{"compound": "CaMg5Sb4", "space_group": "P-3m1", "method": "r2SCAN+rVV10", "energy of formation [eV/atom]": -0.68}
{"compound": "ScNi2B2C", "space_group": "I4/mmm", "method": "DFT-r2SCAN", "energy of formation [eV/atom]": -0.54}
{"compound": "Pb2BiCl", "space_group": "P63/mmc", "method": "r2SCAN+rVV10", "energy of formation [eV/atom]": -0.47}
{"compound": "La2O2(C4O4)", "space_group": "C2/m", "method": "DFT-r2SCAN", "energy of formation [eV/atom]": -1.94}
{"compound": "hexagonal Ba2B3S6F", "space_group": "P-6c2, No. 188", "method": "DFT-HSE06", "energy of formation [eV/atom]": -1.42}
{"compound": "cubic MgS2", "space_group": "Pa-3, No. 205", "method": "DFT-r2SCAN", "energy of formation [eV/atom]": -1.11}
{"compound": "monoclinic LaBN", "space_group": "C2/m, No. 12", "method": "DFT-r2SCAN", "energy of formation [eV/atom]": -1.23}
{"compound": "rhombohedral K2Na(SCN)3", "space_group": "R3c, No. 161", "method": "DFT-r2SCAN", "energy of formation [eV/atom]": -0.47}
{"compound": "cubic LiGdCoH6", "space_group": "F-43m, No. 216", "method": "DFT-r2SCAN", "energy of formation [eV/atom]": -0.48}
{"compound": "PbBi2O3(TeO3)", "space_group": "Cmc21", "method": "DFT-r2SCAN", "energy of formation [eV/atom]": -1.25}
{"compound": "orthorhombic Y3CuO6", "space_group": "Cmmm, No. 65", "method": "r2SCAN+rVV10", "energy of formation [eV/atom]": -3.09}
{"compound": "cubic Rb2CuIrF6", "space_group": "Fm-3m, No. 225", "method": "r2SCAN+rVV10", "energy of formation [eV/atom]": -2.17}